Simulation summary

We ran MACE-MPA-0 (machine-learned potential) on ordered CsSn0.5Si0.5O2 [P-3m1] and found that its heat of formation is -1.24 eV/atom. When WNbAl6 [C2/m] is calculated with revPBE (remark: doubtful: it includes the strain energy of another functional's geometry), the heat of formation is -0.25 eV/atom.